With PBEsol, we obtain for NbSiC2 (space group P3m1, No. 156) (P3m1 order with 38% unlike pairs) a volume of 12.1 Å³ per atom.
With PBE, we obtain for CrNi3 (space group R-3m, No. 166) a volume of 11.0 Å³ per atom.
Calculations on BaSrZr2O6 (space group P4/mmm, No. 123) (at 4 GPa) with PBE yield a volume of 14.5 Å³ per atom.
With r2SCAN, we obtain for Pb3SnS2Se2 (space group Pmmm) a volume of 27.6 Å³ per atom.